DFT results

- gaseous Al(C5Me5)Me⁻, singlet, rearranged, anion of: methyl(pentamethylcyclopentadienyl)aluminium: ωB97X-D3(BJ) charge on the Al atom from Hirshfeld population analysis (HPA) 0.03 e
- antipolar orthorhombic (Pbca) Hf0.5Zr0.5O2 with Y on 6.25% of the cation sites and compensating vacancies on 1.56% of the O sites, clamped to the polar phase's (001) plane at +2% biaxial strain, in its own lowest orientation, one quasi-random Hf15Zr15Y2O63 cell: r²SCAN (remark: not checked against measurements) relative energy with respect to the ferroelectric Pca2_1 film -16.0 meV per formula unit
- pristine Cu(111), RuO4 adsorbed, surface cell area 0.88 nm², p = 10 Pa: transition-state theory on optB88-vdW//r2SCAN+rVV10 (remark: not checked against measurements) log10(θ) at adsorption-desorption equilibrium for the intact molecule, 250 °C, reactions ignored 0.0
- a-InGaZnO₄ at a low density of 4.75 g/cm³, O atom (bonded to 3 In and 1 Ga; 3.02 Å from the defect) at interstitial H (charge +1; as a hydroxyl; nearest metals Zn at 2.5 Å, Ga at 2.6 Å, Zn at 2.6 Å, In at 2.6 Å and In at 2.8 Å): LAK on r2SCAN geometries (remark: such values missed their lab check; a learned potential made the glass) ¹⁷O quadrupole coupling C_Q (eQV_zz/h) -2.93 MHz